Task: estimate the HSE06-D3(BJ)//r2SCAN+rVV10 with a CCSD(T) cluster correction result for the reaction O-GeCl3* + NH3 → O-GeCl2(NH2)* + HCl (co-reactant's ligand exchange; following O-H* + GeCl4 → O-GeCl3* + HCl; the grafted Ge is bonded to one O of the surface) on α-cristobalite SiO2(101) with a single-silanol surface concentration of 4.9 × 10¹⁴ cm⁻² (slab area 1.63 nm² per cell) (remark: not checked against measurements).
Answer: E(pre-reaction complex) − E(surface) − E(gas-phase reactant) -0.72 eV, energy of the separated products relative to the separated reactants 0.16 eV, ΔE_rxn from separated reactants to products still adsorbed on the surface -0.25 eV and E_des of the gas-phase product 0.40 eV